Simulation summary

orthorhombic Ba2Ga3Sn5 (space group C222)
functional: optB88-vdW
electronic DOS in a window of about ±0.4 eV centered on the Fermi energy: 0.429 states/eV per atom

Zn2TiO4 (space group P4322), P substituting for Zn (4-fold site), 1 in 8
functional: PBEsol+U
net μ_spin per cell: 1 μB
maximum site-projected spin moment: 0.452 μB